* HfO<sub>2</sub>(001) (monoclinic, clean surface), surface O atom (bonded to 2 Hf, and to Ti of the adsorbate; 0.3 Å above the adsorbate-free surface's top heavy atom; one of 2 alike) beside reacted TiCl4 (split into Cl3Ti (on Hf and O) and Cl (on Hf)), surface concentration Γ = 0.95 nm⁻²: HSE06 ΔSCF on r2SCAN+rVV10 geometries (remark: its lab check passed, but had no case like this; the surface is metastable, as it has a lower form; other products may be lower) O 1s XPS peak position on a binding-energy scale zeroed at the adsorbate-free surface's vacuum level and calibrated with one measured line 536.39 eV, binding energy offset of the oxygen 1s photoemission peak from the substrate's own peak 0.34 eV
* amorphous SiO2 with 4.1 OH per nm², surface O atom (bonded to Si, and to Si of the adsorbate; 0.4 Å below the adsorbate-free surface's top heavy atom) beside the adsorbed product of the step O-SiH2I* + H2O → O-SiH2(OH)* + HI (earlier: SiH2I2 binds at O-H and loses I as HI), coverage 0.69 per nm²: HSE06 ΔSCF on r2SCAN+rVV10 geometries (remark: its lab check passed, but had no case like this; one small patch, and a learned potential made the glass; the surface is metastable, as it has a lower form; the product may have lower forms) O 1s XPS peak position on a binding-energy scale zeroed at the adsorbate-free surface's vacuum level and calibrated with one measured line 538.11 eV, binding energy offset of the oxygen 1s photoemission peak from the substrate's own peak -0.06 eV
* amorphous Al2O3 with 7.2 OH per nm², surface O atom (bonded to H and 2 Al, and to Hf of the adsorbate; donating an H bond to O; 1.3 Å below the adsorbate-free surface's top heavy atom) beside intact adsorbed HfI4, coverage 0.90 per nm²: PBEsol ΔSCF on r2SCAN+rVV10 geometries (remark: its lab check passed, but had no case like this; one small patch, and a learned potential made the glass; the surface is metastable, as it has a lower form; a bond of the surface opens) O 1s XPS peak position on a binding-energy scale zeroed at the adsorbate-free surface's vacuum level and calibrated with one measured line 537.14 eV, binding energy offset of the oxygen 1s photoemission peak from the substrate's own peak 1.10 eV